Calculated properties

ScW3N6 in P63/mcm, No. 193, (11-23) slab / DFT-r2SCAN / surface energy per unit area: 1.30 J m⁻²
Li4Cr5F30 in P-1, (1-10) surface / r2SCAN+U+rVV10 / surface energy per unit area: 0.22 J m⁻²